{"formula": "Os(0001) bonded to Y2SiO5(001)", "xc": "r2SCAN+rVV10", "interlayer distance at the interface [Å]": 2.23}